Simulation summary

CsCu2PS4 [Pmn21] by DFT-r2SCAN => net moment 0.00 μB/atom
NbV2S4 [P2_1/m, monoclinic] by DFT-r2SCAN => net moment 0.00 μB/atom